Relaxed structures from a DFT study of these cases:
- an O vacancy with added H near the interface of Al2O3 on In-terminated InP(001)
- an O vacancy near the interface of Al2O3 on In-terminated InP(001)

They can include metastable forms and reference structures, such as a clean host or a free molecule. Learned potentials proposed many of the starting structures, and made any amorphous part.

A periodic cell (Al58H3In56O97P48, charge -1), relaxed in r2SCAN:
262
Lattice="11.8136 0 0 0 11.8136 0 0.3338 0.4991 31.6408" pbc="T T T"
In 0.529 0.16 0.068
In 8.992 3.081 0.127
In 11.507 6.324 0.149
O 7.895 10.85 0.107
In 2.776 3.338 0.209
In 6.074 0.053 0.424
In 8.938 9.246 0.924
In 2.952 9.099 0.986
P 4.537 4.783 1.516
P 7.424 1.8 1.675
P 10.297 4.668 1.672
P 1.564 1.742 1.804
P 1.368 7.423 1.818
P 7.321 7.506 1.758
P 10.665 10.801 1.843
P 4.558 10.655 2.026
In 5.905 3.297 3.121
In 8.977 0.328 3.184
In 11.829 3.217 3.168
In 3.074 6.084 3.199
In 8.858 6.106 3.24
In 0.063 9.124 3.299
In 2.983 0.348 3.377
In 5.983 9.007 3.363
P 4.557 1.796 4.716
P 10.38 1.792 4.723
P 1.558 4.632 4.66
P 7.392 4.651 4.714
P 10.377 7.592 4.688
P 7.52 10.586 4.656
P 4.429 7.592 4.759
P 1.566 10.57 4.77
In 0.086 6.131 6.15
In 6.014 0.237 6.154
In 11.851 0.259 6.174
In 3.014 3.196 6.201
In 8.892 3.214 6.215
In 5.955 6.134 6.214
In 8.941 9.097 6.182
In 3.014 9.105 6.261
P 1.538 1.706 7.649
P 10.412 4.679 7.646
P 7.447 7.633 7.644
P 10.401 10.577 7.649
P 7.452 1.702 7.672
P 4.483 4.661 7.673
P 1.525 7.604 7.668
P 4.528 10.594 7.655
In 3.019 0.235 9.141
In 5.964 3.181 9.147
In 11.866 3.174 9.139
In 3.011 6.132 9.15
In 8.94 6.163 9.128
In 5.979 9.099 9.15
In 11.863 9.094 9.14
In 8.931 0.223 9.155
P 4.489 1.711 10.608
P 10.413 1.687 10.62
P 1.526 4.66 10.596
P 7.462 4.674 10.577
P 4.515 7.588 10.599
P 10.403 7.622 10.62
P 1.527 10.569 10.594
P 7.452 10.564 10.617
In 2.994 9.053 12.037
In 11.87 0.196 12.144
In 5.992 0.255 12.097
In 2.993 3.182 12.08
In 8.924 3.193 12.07
In 6.011 6.131 12.107
In 11.877 6.127 12.104
In 8.921 9.089 12.114
P 4.479 10.532 13.449
P 4.522 4.621 13.536
P 1.529 1.733 13.554
P 7.458 1.752 13.551
P 10.405 4.639 13.551
P 1.554 7.597 13.557
P 7.489 7.585 13.604
P 10.352 10.551 13.604
In 2.986 11.96 14.942
In 3.09 6.131 14.991
In 5.98 9.155 14.967
In 8.98 0.367 15.105
In 5.926 3.129 15.088
In 11.775 3.103 15.096
In 8.938 6.035 15.098
In 11.849 9.034 15.066
P 1.627 4.612 16.416
P 1.342 10.724 16.395
P 7.329 10.73 16.42
P 4.645 1.384 16.473
P 4.624 7.582 16.473
P 7.435 4.574 16.612
P 10.487 7.402 16.617
P 10.538 1.584 16.669
In 2.904 9.1 17.433
In 8.957 9.189 17.543
In 3.038 2.888 17.61
In 8.986 3.007 18.049
In 6.425 6.481 17.956
In 0.455 6.052 18.149
O 1.471 7.818 18.35
In 6.261 12.084 18.482
O 9.954 10.657 18.623
H 1.613 2.308 18.736
O 7.421 8.149 18.664
In 11.99 11.618 18.908
O 7.854 1.544 19.159
O 4.433 3.156 19.159
H 9.645 4.131 19.211
O 2.45 10.095 19.261
O 3.369 5.852 19.627
O 4.463 0.423 19.815
O 0.568 4.642 19.833
Al 1.274 8.772 19.802
O 7.453 10.709 19.802
Al 4.601 4.701 19.932
O 6.055 5.744 19.943
O 5.001 9.441 19.887
Al 6.683 9.135 19.959
Al 1.04 2.956 20.2
Al 9.195 10.808 20.168
Al 3.792 10.62 20.282
O 11.786 9.745 20.363
O 11.74 7.188 20.599
Al 4.347 2.071 20.708
Al 7.921 1.509 20.953
O 11.358 2.447 21.004
O 6.19 2.144 21.145
Al 3.089 6.71 21.079
O 2.318 8.237 21.127
O 2.522 2.863 21.175
O 9.57 0.438 21.261
Al 0.355 5.646 21.271
O 9.35 9.471 21.304
O 7.014 8.126 21.42
Al 6.103 6.618 21.523
Al 10.947 8.575 21.489
O 4.69 3.974 21.569
O 8.476 3.1 21.709
O 2.023 5.602 22.047
O 3.041 10.611 21.978
Al 11.253 0.943 22.104
Al 10.202 3.357 22.084
Al 6.582 3.667 22.132
O 4.467 6.801 22.159
O 7.344 12.071 22.22
O 10.865 4.984 22.317
O 4.203 1.114 22.365
Al 3.008 4.058 22.525
O 6.854 5.401 22.565
O 9.856 7.506 22.627
Al 8.374 8.542 22.579
Al 2.094 9.196 22.598
O 1.169 0.892 22.654
Al 5.891 1.071 22.827
O 0.295 9.032 22.841
Al 2.786 12.039 23.04
Al 8.872 11.561 23.095
O 10.743 11.474 23.316
O 10.848 2.297 23.394
O 6.402 2.685 23.593
Al 10.202 6.109 23.612
O 1.566 3.726 23.755
O 2.864 8.12 23.802
O 8.512 9.957 23.768
O 4.074 4.716 23.858
Al 3.774 6.552 23.948
Al 1.143 2.04 24.047
O 7.582 7.701 24.009
Al 11.769 10.268 24.053
O 8.743 1.141 24.23
Al 7.183 6.021 24.228
O 1.794 10.413 24.281
O 8.906 5.221 24.413
O 6.075 0.44 24.606
O 2.776 1.236 24.57
O 11.682 6.372 24.579
Al 7.222 1.773 24.839
Al 1.137 5.116 24.849
O 5.277 6.826 24.838
Al 10.228 1.673 25.122
Al 2.402 9.014 25.249
Al 8.171 8.954 25.238
O 12.021 1.474 25.416
Al 4.999 4.553 25.355
O 6.745 4.77 25.406
O 2.572 5.96 25.375
O 6.347 9.574 25.542
O 10.962 9.599 25.456
O 9.438 7.604 25.724
Al 8.474 4.163 25.878
Al 11.356 7.787 25.85
O 10.167 3.349 25.967
Al 5.398 8.167 26.008
Al 3.695 1.393 26.084
O 4.61 2.959 26.12
Al 6.06 11.232 26.068
O 7.771 2.54 26.271
O 1.011 4.286 26.437
O 1.236 8.344 26.368
O 3.731 8.762 26.361
O 9.714 0.5 26.517
O 4.545 11.797 26.762
O 8.56 9.744 26.857
Al 10.237 10.545 26.901
Al 0.734 1.006 27.004
O 4.483 5.329 26.986
Al 2.601 5.099 27.122
Al 11.38 3.621 27.238
O 11.091 6.563 27.183
Al 9.327 6.67 27.213
O 6.545 7.471 27.219
O 12.059 11.202 27.235
O 2.379 1.458 27.308
O 8.639 5.077 27.421
O 6.921 12.106 27.398
Al 8.398 1.32 27.604
Al 2.591 8.097 27.735
Al 4.81 3.655 27.874
O 11.521 2.027 28.044
O 1.916 6.437 28.091
Al 5.542 6.342 28.243
Al 7.637 8.882 28.218
O 3.067 3.807 28.354
O 10.79 9.473 28.424
O 4.14 7.545 28.539
Al 5.373 12.163 28.533
O 4.883 2.079 28.602
O 6.152 4.646 28.626
Al 12.078 6.162 28.55
O 8.837 7.505 28.627
O 6.059 9.713 28.575
O 8.569 2.711 28.768
O 11.655 4.462 28.815
O 1.998 9.54 28.842
Al 0.408 10.39 28.767
Al 3.064 1.945 28.942
Al 7.884 4.291 28.894
O 9.205 12.155 29.047
O 3.676 11.97 29.345
Al 10.658 1.25 29.42
Al 5.167 8.576 29.543
Al 9.991 8.43 29.664
O 8.445 9.564 29.731
O 11.474 7.156 29.789
O 6.136 7.127 29.897
O 11.799 11.739 29.889
Al 3.018 10.519 29.963
Al 8.041 11.229 29.996
O 6.441 12.038 30.011
O 1.734 2.181 30.133
Al 0.566 3.523 30.168
O 8.134 4.88 30.592
O 10.915 2.512 30.72
O 4.178 9.394 30.696
H 4.278 3.012 30.839
O 1.291 4.774 31.174
O 10.349 8.46 31.416
O 2.107 10.842 31.421
In 6.808 6.255 31.625

A periodic cell (Al58H3In56O97P48, charge +3), relaxed in r2SCAN:
262
Lattice="11.8136 0 0 0 11.8136 0 0.3338 0.4991 31.6408" pbc="T T T"
In 6.509 5.772 0.034
In 0.553 0.138 0.144
In 9.009 3.086 0.202
In 11.512 6.338 0.23
O 7.927 10.823 0.167
In 2.808 3.339 0.26
In 6.101 0.029 0.471
In 2.981 9.082 1.038
In 8.967 9.234 1.024
P 4.568 4.775 1.543
P 7.44 1.783 1.715
P 10.321 4.663 1.731
P 1.593 1.738 1.848
P 7.341 7.495 1.822
P 1.391 7.416 1.869
P 10.696 10.793 1.909
P 4.581 10.643 2.07
In 5.923 3.281 3.15
In 8.992 0.321 3.223
In 0.041 3.205 3.208
In 3.094 6.063 3.228
In 8.876 6.09 3.292
In 3.009 0.339 3.411
In 5.996 8.997 3.408
In 0.093 9.109 3.352
P 1.58 4.62 4.7
P 10.399 7.578 4.734
P 7.539 10.574 4.697
P 4.58 1.784 4.756
P 10.399 1.78 4.756
P 7.407 4.628 4.752
P 4.442 7.574 4.794
P 1.595 10.561 4.81
In 6.033 0.222 6.175
In 11.866 0.244 6.181
In 3.034 3.18 6.22
In 8.91 3.194 6.232
In 0.108 6.117 6.174
In 5.969 6.115 6.224
In 8.957 9.083 6.203
In 3.035 9.09 6.281
P 1.549 1.688 7.67
P 7.472 1.685 7.706
P 4.501 4.646 7.702
P 10.43 4.656 7.675
P 1.545 7.595 7.703
P 7.459 7.611 7.667
P 4.549 10.575 7.692
P 10.422 10.565 7.675
In 3.023 0.215 9.128
In 5.984 3.168 9.143
In 11.888 3.154 9.135
In 3.036 6.125 9.147
In 8.943 6.132 9.115
In 11.875 9.083 9.138
In 8.952 0.204 9.153
In 5.992 9.067 9.152
P 4.488 1.702 10.608
P 10.427 1.676 10.647
P 1.549 4.648 10.605
P 7.464 4.665 10.612
P 4.537 7.559 10.642
P 10.412 7.589 10.615
P 7.483 10.527 10.63
P 1.544 10.551 10.623
In 5.977 0.211 12.014
In 8.94 3.186 12.05
In 2.996 9.019 12.027
In 11.89 0.192 12.118
In 3.049 3.215 12.055
In 6.021 6.105 12.139
In 11.885 6.105 12.056
In 8.918 9.012 12.084
P 4.511 10.486 13.44
P 1.559 1.771 13.537
P 7.397 1.751 13.494
P 4.531 4.62 13.636
P 10.39 4.672 13.567
P 1.576 7.524 13.568
P 10.409 10.452 13.567
P 7.505 7.552 13.674
In 3.138 0.272 14.804
In 8.818 11.977 14.812
In 11.925 3.277 14.996
In 11.818 8.866 15.024
In 5.941 9.079 14.979
In 5.926 3.077 15.114
In 3.053 6.095 15.074
In 9.005 6.075 15.166
P 1.584 10.572 16.145
P 10.328 1.673 16.226
P 7.32 10.672 16.413
P 4.689 1.315 16.538
P 4.577 7.576 16.58
P 7.441 4.6 16.68
P 1.553 4.69 16.652
P 10.544 7.405 16.754
In 11.57 11.682 17.378
In 3.05 2.866 17.513
In 8.893 9.129 17.572
In 3.068 9.239 17.667
In 8.8 2.822 17.838
In 6.31 6.409 18.073
O 10.106 10.722 18.448
In 0.65 6.371 18.48
O 1.385 8.286 18.499
In 6.422 11.864 18.565
O 7.413 8.04 18.712
O 1.178 2.026 18.822
H 10.354 3.393 18.801
O 4.35 3.271 19.107
O 7.905 1.532 19.2
H 1.527 1.325 19.392
O 2.529 10.519 19.367
Al 11.798 3.125 19.606
O 2.955 6.041 19.68
O 7.807 10.585 19.72
O 5.179 9.708 19.803
O 4.721 0.564 19.886
O 0.383 4.764 19.94
Al 1.263 9.339 19.899
Al 4.126 4.782 19.966
O 5.667 5.735 20.02
Al 6.828 9.135 19.993
Al 9.69 10.673 20.185
Al 3.953 10.816 20.389
O 11.591 10.018 20.509
Al 4.633 2.209 20.67
O 11.721 7.235 20.671
Al 8.053 1.536 20.967
O 11.285 2.437 21.096
O 6.32 2.583 21.154
Al 2.863 6.91 21.187
O 2.269 8.53 21.155
O 9.675 0.379 21.294
O 9.355 9.33 21.281
O 3.668 3.702 21.37
Al 0.239 5.713 21.442
O 6.95 8.087 21.451
Al 5.969 6.609 21.558
Al 10.969 8.561 21.632
O 8.685 3.093 21.794
O 3.196 10.741 22.087
O 7.352 0.377 22.163
Al 11.31 0.942 22.21
O 1.89 5.755 22.205
O 4.325 6.803 22.169
O 4.32 1.28 22.331
Al 10.338 3.392 22.336
Al 7.072 3.696 22.335
O 10.851 5.035 22.529
O 1.282 1.022 22.602
O 6.787 5.415 22.593
Al 8.373 8.5 22.59
O 9.893 7.523 22.747
Al 2.151 9.357 22.743
Al 2.884 4.31 22.803
Al 5.952 1.136 22.948
O 0.345 9.072 22.902
Al 2.913 0.41 23.039
Al 8.912 11.564 23.088
O 10.809 11.469 23.374
O 10.993 2.268 23.523
O 6.577 2.688 23.679
O 8.512 9.963 23.728
O 1.542 3.757 23.841
O 4.186 4.784 23.865
Al 10.117 6.248 23.917
O 2.925 8.212 23.869
O 7.616 7.69 24.027
Al 1.142 2.044 24.138
Al 3.791 6.639 24.057
O 8.822 1.131 24.241
Al 11.789 10.258 24.162
Al 7.09 6.057 24.318
O 8.831 5.143 24.416
O 1.8 10.439 24.357
O 6.137 0.422 24.622
O 2.83 1.303 24.591
O 11.716 6.415 24.693
Al 7.316 1.707 24.947
O 5.334 6.897 24.856
Al 1.116 5.161 24.979
Al 8.197 8.958 25.239
Al 10.274 1.633 25.25
Al 4.992 4.53 25.437
O 2.611 5.959 25.379
Al 2.449 9.073 25.35
O 12.074 1.403 25.501
O 6.722 4.771 25.474
O 6.39 9.573 25.548
O 10.965 9.567 25.53
O 9.504 7.471 25.649
Al 8.474 4.151 25.938
O 10.213 3.345 26.004
Al 11.435 7.801 25.962
Al 5.438 8.2 26.098
Al 6.071 11.208 26.112
Al 3.703 1.393 26.166
O 4.614 2.949 26.156
O 7.824 2.527 26.34
O 1.291 8.361 26.439
O 3.776 8.773 26.436
O 1.045 4.282 26.518
O 9.713 0.463 26.57
O 4.551 11.774 26.76
O 8.609 9.661 26.864
O 4.49 5.325 27.029
Al 10.258 10.52 26.996
Al 0.759 0.974 27.117
Al 2.632 5.074 27.24
Al 9.364 6.653 27.248
O 6.592 7.441 27.239
Al 11.396 3.608 27.323
O 11.128 6.59 27.271
O 12.077 11.169 27.309
O 2.398 1.456 27.375
O 6.943 12.098 27.404
O 8.677 5.062 27.461
Al 8.419 1.3 27.7
Al 2.627 8.094 27.825
Al 4.849 3.638 27.944
O 11.509 2.003 28.096
O 1.935 6.433 28.145
Al 5.588 6.338 28.302
Al 7.654 8.85 28.254
O 3.116 3.792 28.43
O 10.804 9.454 28.487
O 6.055 9.694 28.534
O 4.92 2.043 28.612
Al 12.104 6.154 28.649
O 4.181 7.524 28.587
O 8.866 7.491 28.648
Al 5.404 12.126 28.586
O 6.188 4.639 28.659
O 8.588 2.701 28.827
O 11.678 4.451 28.88
O 2.024 9.524 28.906
Al 0.425 10.366 28.857
Al 3.102 1.929 29.03
Al 7.92 4.288 28.962
O 9.231 12.131 29.098
O 3.71 11.951 29.381
Al 10.677 1.237 29.508
Al 5.203 8.58 29.582
Al 9.995 8.409 29.727
O 8.44 9.542 29.749
O 6.202 7.145 29.918
O 11.495 7.163 29.864
Al 3.049 10.51 30.024
O 11.812 11.722 29.956
O 6.479 11.999 30.043
Al 8.081 11.202 30.068
O 1.73 2.154 30.166
Al 0.581 3.508 30.252
O 8.164 4.886 30.643
O 4.224 9.394 30.738
O 10.924 2.509 30.785
H 4.251 2.96 30.853
O 1.324 4.77 31.219
O 10.336 8.452 31.474
O 2.134 10.829 31.471

A periodic cell (Al58H3In56O97P48, charge +3), relaxed in r2SCAN:
262
Lattice="11.8136 0 0 0 11.8136 0 0.3338 0.4991 31.6408" pbc="T T T"
In 0.536 0.107 0.096
O 7.905 10.74 0.109
In 8.974 3.094 0.2
In 11.486 6.335 0.199
In 2.785 3.35 0.298
In 6.1 11.764 0.47
In 2.972 9.013 0.925
In 8.947 9.186 1.029
P 4.573 4.755 1.544
P 7.431 1.732 1.688
P 10.31 4.645 1.718
P 1.572 1.689 1.823
P 1.388 7.381 1.836
P 7.309 7.44 1.785
P 10.689 10.75 1.876
P 4.551 10.555 2.023
In 5.922 3.231 3.148
In 8.997 0.276 3.224
In 11.839 3.16 3.205
In 3.084 6.033 3.235
In 8.849 6.048 3.287
In 0.096 9.072 3.339
In 2.993 0.273 3.387
In 5.977 8.938 3.401
P 4.574 1.714 4.731
P 1.581 4.562 4.693
P 10.398 7.528 4.715
P 7.536 10.513 4.681
P 10.405 1.723 4.767
P 7.407 4.571 4.756
P 4.446 7.516 4.81
P 1.595 10.505 4.813
In 6.033 0.161 6.179
In 11.873 0.18 6.215
In 3.04 3.114 6.223
In 0.101 6.057 6.177
In 8.959 9.024 6.21
In 8.912 3.139 6.253
In 5.973 6.052 6.255
In 3.034 9.032 6.303
P 1.579 1.617 7.692
P 7.478 1.615 7.715
P 4.51 4.567 7.722
P 10.442 4.594 7.692
P 1.549 7.517 7.712
P 7.477 7.546 7.691
P 4.562 10.511 7.703
P 10.425 10.487 7.698
In 3.055 0.144 9.179
In 5.996 3.088 9.182
In 11.904 3.08 9.157
In 3.038 6.045 9.177
In 8.966 6.071 9.163
In 6.009 9.01 9.183
In 11.881 8.991 9.175
In 8.955 11.948 9.186
P 1.569 4.552 10.642
P 7.497 4.574 10.641
P 1.554 10.467 10.642
P 4.54 1.607 10.675
P 10.457 1.59 10.665
P 4.546 7.493 10.653
P 10.443 7.501 10.688
P 7.49 10.466 10.677
In 3.05 3.094 12.104
In 8.983 3.098 12.094
In 6.04 6.035 12.141
In 11.906 5.975 12.139
In 3.012 8.947 12.063
In 8.956 8.978 12.139
In 6.037 11.961 12.147
In 11.9 11.902 12.165
P 4.487 10.428 13.509
P 1.562 1.648 13.6
P 7.568 1.625 13.617
P 4.563 4.518 13.621
P 1.593 7.443 13.606
P 10.454 4.496 13.666
P 7.531 7.479 13.661
P 10.409 10.418 13.663
In 3.045 11.93 14.944
In 5.995 9.031 14.978
In 6.073 3.066 15.075
In 3.107 6.01 15.063
In 9.002 5.965 15.142
In 11.843 8.816 15.06
In 11.832 2.943 15.17
In 9.015 11.982 15.159
P 1.528 10.424 16.337
P 4.747 1.321 16.488
P 4.686 7.432 16.529
P 7.263 10.657 16.46
P 1.579 4.511 16.582
P 7.525 4.499 16.697
P 10.509 7.317 16.749
P 10.599 1.405 16.801
In 3.291 2.986 17.477
In 8.857 9.069 17.512
In 3.128 8.974 17.672
In 6.481 6.397 18.03
In 9.011 2.932 18.083
In 0.525 6.009 18.342
In 11.819 11.072 18.277
O 1.497 7.819 18.403
In 6.18 0.297 18.511
O 9.766 10.711 18.547
O 7.373 8.134 18.738
O 7.741 1.604 19.203
O 4.281 3.242 19.271
O 2.331 10.194 19.272
H 9.843 3.76 19.377
H 11.347 1.644 19.53
O 3.256 5.958 19.745
O 4.878 9.522 19.711
Al 1.213 8.781 19.834
O 7.308 10.781 19.849
O 4.361 0.513 19.869
Al 6.569 9.188 19.93
Al 4.487 4.804 20.02
O 5.977 5.806 20.042
O 0.436 4.614 20.133
O 11.698 9.879 20.142
Al 9.051 10.947 20.118
O 0.238 1.456 20.176
Al 3.696 10.708 20.273
O 11.77 7.354 20.592
Al 4.233 2.125 20.789
Al 0.747 3.068 20.939
Al 7.808 1.77 20.967
O 2.311 8.347 21.144
O 9.558 0.575 21.153
O 6.054 2.304 21.229
Al 3.046 6.807 21.221
O 9.296 9.616 21.248
O 2.457 2.983 21.363
Al 0.291 5.838 21.42
Al 10.863 8.712 21.444
O 6.915 8.28 21.452
Al 6.027 6.755 21.586
O 8.258 3.369 21.75
O 4.613 4.16 21.676
Al 11.276 0.935 21.9
O 3.026 10.685 21.981
O 11.123 2.74 22.169
Al 6.451 3.894 22.227
O 1.972 5.728 22.191
O 7.377 0.55 22.268
O 10.736 5.335 22.344
O 4.42 6.954 22.285
O 4.153 1.175 22.45
Al 9.752 3.892 22.577
Al 8.339 8.706 22.555
Al 2.076 9.288 22.611
O 1.156 1.013 22.686
Al 3.012 4.215 22.651
O 6.734 5.636 22.747
O 9.831 7.721 22.675
O 0.27 9.238 22.686
Al 5.842 1.234 22.87
Al 8.918 11.781 23.017
Al 2.743 12.051 23.092
O 10.743 11.605 23.211
O 6.308 2.87 23.697
O 8.412 10.207 23.695
Al 10.119 6.341 23.82
O 1.593 3.778 23.858
O 2.774 8.251 23.867
O 4.112 4.859 23.997
O 7.59 7.895 24.046
Al 11.702 10.351 23.995
O 9.008 1.505 24.082
Al 1.276 2.073 24.14
O 9.197 4.711 24.123
Al 3.73 6.721 24.161
O 1.722 10.567 24.233
Al 6.696 6.455 24.408
O 11.82 6.451 24.508
O 6.236 0.557 24.606
O 2.783 1.241 24.647
Al 7.363 1.902 24.732
Al 1.175 5.194 24.927
O 5.186 7.213 25.022
Al 7.872 9.282 25.123
O 11.924 1.516 25.332
Al 5.142 4.361 25.335
Al 2.351 9.232 25.27
O 6.843 4.965 25.368
O 10.933 9.548 25.359
Al 10.13 1.717 25.483
O 2.571 6.091 25.481
O 9.618 7.13 25.456
O 6.22 9.761 25.581
Al 8.562 4.222 25.803
Al 11.46 7.74 25.796
O 10.272 3.413 26.048
Al 6.031 11.421 26.09
Al 3.666 1.424 26.174
O 7.907 2.565 26.208
O 4.714 2.867 26.157
O 1.229 8.427 26.346
O 3.617 9.153 26.423
O 1.081 4.34 26.498
Al 5.296 8.48 26.504
O 9.587 12.214 26.532
O 8.617 9.579 26.71
O 4.522 11.864 26.803
O 4.583 5.248 26.903
Al 10.251 10.453 26.856
Al 0.707 1.033 26.981
Al 9.444 6.62 27.146
O 6.743 7.418 27.104
Al 2.688 5.175 27.168
O 11.214 6.631 27.219
O 12.032 11.215 27.156
O 2.327 1.531 27.335
Al 11.461 3.69 27.329
O 8.727 5.055 27.387
O 6.887 12.163 27.464
Al 8.361 1.303 27.709
Al 2.553 8.199 27.663
Al 4.854 3.651 27.906
O 11.459 2.023 27.999
Al 5.706 6.273 28.076
O 4.317 7.591 28.103
Al 7.7 8.758 28.114
O 2.01 6.524 28.155
O 6.014 9.527 28.251
O 3.124 3.86 28.364
O 10.767 9.51 28.399
O 6.259 4.604 28.544
Al 0.355 6.22 28.62
O 8.947 7.465 28.551
Al 5.335 12.212 28.6
O 4.878 2.107 28.682
Al 0.388 10.435 28.737
O 8.614 2.707 28.767
O 1.963 9.572 28.808
Al 7.976 4.299 28.889
O 11.718 4.514 28.882
Al 3.043 2.011 29.012
O 9.19 12.153 29.099
O 3.638 11.995 29.347
Al 5.171 8.51 29.411
Al 10.641 1.287 29.455
O 8.371 9.51 29.61
Al 10.009 8.417 29.653
O 6.077 7.046 29.794
O 11.546 7.236 29.824
Al 3.002 10.517 29.933
O 11.806 11.771 29.859
Al 8.049 11.159 30.014
O 6.399 11.873 30.025
O 1.677 2.207 30.133
Al 0.552 3.561 30.279
O 4.158 9.314 30.541
O 8.165 4.888 30.582
O 10.885 2.551 30.734
H 4.176 3.013 30.817
O 1.302 4.805 31.254
O 10.265 8.433 31.407
O 2.118 10.794 31.405
In 6.795 6.244 31.594
